{"formula": "monoclinic NaLiAl2O4", "sg": "C2/m", "case": "[001], [010] shear strain component = +2.4%", "xc": "HSE06@PBE", "computed E_g (direct) [eV]": 7.410}